Q: What does HSE06 on r2SCAN geometries give for the recoil ejection of Cu from the surface of Cu₂O(111) surface without adsorbates (copper at a depth of 1.23 Å from the slab's highest atom, attached through 1 Cu–O bond, recoiling perpendicularly outward, 0 K, 1.24 nm² cell) (remark: not checked against measurements)?
A: The energy cost of removing a neutral copper atom with all atomic positions fixed is 3.52 eV.

Task: estimate the HSE06 on r2SCAN geometries result for the recoil ejection of Br from the surface of a-InGaZnO₄ dosed with 1.7 HBr per nm², starting from the bare surface (bromine at a depth of 0.52 Å from the slab's highest atom, attached through 1 Br–Ga bond, recoiling perpendicularly outward, 0 K, 1.16 nm² cell) (remark: not checked against measurements; a learned potential made the glass).
Answer: energy cost of removing a neutral bromine atom with all atomic positions fixed 3.92 eV

Task: estimate the PBEsol on r2SCAN geometries result for the recoil ejection of F from the surface of fluorinated (1̄11) facet of m-ZrO₂ carrying 18.0 F per nm² (kick 25° from the outward normal at a random open azimuth to the outermost F, which has 1 F-Zr bond to the surface, 1.33 nm² cell at 0 K) (remark: not checked against measurements).
Answer: energy cost of removing a neutral fluorine atom with all atomic positions fixed 6.95 eV

Task: estimate the RPBE on r2SCAN geometries result for the recoil ejection of GeO from the surface of O-modified Ge(100) (1.6 O atoms/nm² added to the clean p(2×2) buckled-dimer surface) (GeO with its shared ligands kicked outward normal to the surface, its Ge bonded to 3 surface Ge and 1 surface O atoms, its O atoms making 1 bonds to surface Ge, Ge 0.82 Å under the uppermost atom, 1.28 nm², 0 K) (remark: the same calculation in r2SCAN missed its lab check on differences between elements' cohesive energies).
Answer: unrelaxed removal energy of neutral GeO (all atoms fixed) 3.76 eV